Calculated properties

We ran DFT-r2SCAN on ordered Ga0.5Al1.5O3 (space group Pna2_1) (spin-restricted) and found that its volume per atom is 9.3 Å³ per atom.
We ran DFT-PBEsol on SrCa8P (space group P-3m1) (wavelength: 532, thickness: 10) and found that its CIELAB a* is -1, its b* (yellowness/blueness) is 15, its C* is 15, its flat-surface solar absorptance is 39 %, its light transmittance τ_v of a layer of thickness 10 nm under daylight illumination is 62 % and its width of the photon-energy interval showing hyperbolic behaviour is 0.00 eV.
When hexagonal La2O2S (space group P-3m1) is calculated with r2SCAN, from the elastic constants, the polycrystalline longitudinal sound velocity is 5.53 km s⁻¹, the polycrystalline shear wave velocity v_s is 3.04 km s⁻¹ and the θ_D from the elastic constants C_ij is 371 K.
When hexagonal Ge2Sb2Te5 (space group P-3m1) is calculated with DFT-HSE06, the calculated band-gap energy is 0.58 eV. As measured, it has an optical gap of 0.5 eV (hexagonal).